First-principles data

According to HSE06, Ni₅V₂O₉F₃ [P1, triclinic] has a calculated electronic band gap of 2.28 eV.

According to r²SCAN+U+rVV10, MnBrF [Pmn2₁, orthorhombic] has a calculated density of 4.66 g/cm3.

According to r²SCAN+rVV10, Rb₂FeBr₅ [I4mm, tetragonal] has a maximum magnetic moment on an individual atom of 3.79 μ_B, a magnetization of 0.00 T and a min(E_non-FM) − EFM of -38.5 meV per magnetic atom.

According to r²SCAN, HfZrP [P6₃mc, hexagonal] has a ΔEf of -0.85 eV/atom.

According to r²SCAN, WB₃P₅ [P6₃mc, hexagonal] has a G-modulus of 142.7 GPa and a Young's modulus (Y) of 332 GPa.

At the r²SCANh level, Cs₂GeIF₅ [P6̄, hexagonal] shows a V/N of 27.7 Å³ per atom.

According to r²SCAN+U, CrRuSbO₆ [P4₂nm, tetragonal] has a calculated density of 6.37 g/cm3 and a decomposition energy (negative if stable) of 6 meV atom⁻¹.

According to r²SCAN, AcGa4 [I4/mmm] has a V/N of 21.5 Å³ per atom.

According to PBE, Ta₃Sb [Pm3̄n, cubic] has a calculated density of 14.84 g/cm3, a cohesive energy per atom of 6.87 eV/atom and a DOS at EF of 0.31 per eV per atom.

At the r²SCAN+D4 level, As₂O₃ [Pc, monoclinic] shows a calculated density of 4.59 g/cm3, a decomposition energy (negative if stable) of 312 meV atom⁻¹ and a DOS at EF of 0.11 per eV per atom. In the lab, As2O3 (cubic, Fd-3m) shows a density of 3.865 g/cm³.

At the r²SCAN level, CoSiSb [Pmn2₁, orthorhombic] shows a calculated density of 6.94 g/cm3, a decomposition energy (negative if stable) of 355 meV atom⁻¹, a cohesive energy per atom of 3.94 eV/atom and a DOS at EF of 0.35 per eV per atom.

At the HSEsol level, wurtzite InSb shows a total magnetic moment per atom of 0.00 μ_B/atom.